According to DFT-PBEsol, alpha-tantalum hemicarbide (-4.5% biaxial strain in the (10-10) plane) has a density of states N(E) averaged over approximately EF ± 0.2 eV of 0.261 states/eV per atom, a total energy per atom referenced to zero strain of 101.3 meV per atom and a mean biaxial stress (tension positive) of -27.88 GPa.
At the optB86b-vdW level, Hf2Mn2N (space group Cmmm) shows a density of states N(E) averaged over approximately EF ± 0.2 eV of 0.778 states/eV per atom, a degree of spin polarisation around EF of -43.48 % and a largest single-site spin moment (m_max) of 2.328 μB.
At the DFT-PBEsol level, CuAuSn8 (space group C222) (-0.8% biaxial strain in the (010) plane) (remark: doubtful) shows a density of states N(E) averaged over approximately EF ± 0.2 eV of 0.444 states/eV per atom.
At the DFT-PBEsol level, MgAuZn2Ge (space group I4mm) shows a density of states N(E) averaged over approximately EF ± 0.2 eV of 0.306 states/eV per atom.